Calculated properties

crystal	space group	method	result
rhombohedral MgCdZn2Se4	R3m	MACE-MPA-0 (machine-learned potential)	polycrystalline shear modulus in the Voigt-Reuss-Hill approximation 18.50 GPa; VRH Young's modulus 49.15 GPa; C11 74.94 GPa; C12 37.21 GPa; C13 29.69 GPa; C33 86.20 GPa
Au2GaAlO4	Pmma	PBEsol	polycrystalline shear modulus in the Voigt-Reuss-Hill approximation 66.42 GPa; VRH Young's modulus 177.8 GPa; isotropic Poisson ratio (VRH) 0.338; polycrystalline longitudinal sound velocity 5.212 km s⁻¹; vt (polycrystal) 2.577 km s⁻¹